Simulation summary

InSn (P3m1, trigonal) was studied in WC+SOC, where its electronic density of states near the Fermi level (within about 0.2 eV) equals 0.489 states/eV per atom and its ⟨vF⟩ equals 9.455 10⁵ m/s. Within AM05, PtSi (P213) is found to have an electronic density of states near the Fermi level (within about 0.2 eV) of 0.229 states/eV per atom. Within LDA (VWN), FeCl2 (R-3m) is found to have an electronic density of states near the Fermi level (within about 0.2 eV) of 0.836 states/eV per atom, a ⟨vF⟩ of 1.371 10⁵ m/s, a spin polarization P close to the Fermi level of -100 % and a largest single-site spin moment (m_max) of 3.502 μB. When it is measured, the ordered moment is 4.4 μB (hexagonal, for Fe, neutron diffraction). Ta3CN2 (Amm2, orthorhombic) was studied in DFT-PBEsol, where its electronic density of states near the Fermi level (within about 0.2 eV) equals 0.223 states/eV per atom. Within LDA (VWN), antiperovskite Fe3RhN (+0.5% equibiaxial strain in (001)) is found to have an electronic density of states near the Fermi level (within about 0.2 eV) of 1.110 states/eV per atom, a spin polarization P close to the Fermi level of -21.41 % and a largest single-site spin moment (m_max) of 2.405 μB. Cu2NiSn (Amm2, orthorhombic) was studied in DFT-r2SCAN, where its electronic density of states near the Fermi level (within about 0.2 eV) equals 0.415 states/eV per atom. Within DFT (LDA), SrPbSn2Se6 (P4/mmm, tetragonal) (fixed BaPbSn2Se6 cell) is found to have an electronic density of states near the Fermi level (within about 0.2 eV) of 0.436 states/eV per atom. La5N4Sb (C2/m) (-0.5% biaxial strain in the (010) plane) was studied in DFT-PBEsol, where its electronic density of states near the Fermi level (within about 0.2 eV) equals 0.188 states/eV per atom, its E(ε) − E(0) equals 0.457 meV per atom and its avg. in-plane stress (+ = tension) equals -0.506 GPa. B2 RuTi (Pm-3m, cubic) was studied in PBEsol+SOC, where its electronic density of states near the Fermi level (within about 0.2 eV) equals 0.250 states/eV per atom and its ⟨vF⟩ equals 7.341 10⁵ m/s. TlInAs2 (P4/mmm, tetragonal) was studied in DFT-PBEsol, where its electronic density of states near the Fermi level (within about 0.2 eV) equals 0.402 states/eV per atom and its ⟨vF⟩ equals 7.934 10⁵ m/s. Nb2Cr2CN (P4mm, tetragonal) (ε_[100] = -4.5%, uniaxial) was studied in DFT-r2SCAN, where its electronic density of states near the Fermi level (within about 0.2 eV) equals 0.365 states/eV per atom, its E(ε) − E(0) equals 35.83 meV per atom and its uniaxial normal stress (compression negative) equals -23.41 GPa. Within DFT-r2SCAN, TaWC2 (P3m1, trigonal) (ε_[1-100] = -3.6%, uniaxial) is found to have an electronic density of states near the Fermi level (within about 0.2 eV) of 0.556 states/eV per atom, a ⟨vF⟩ of 3.471 10⁵ m/s and a uniaxial normal stress (compression negative) of -3.624 GPa.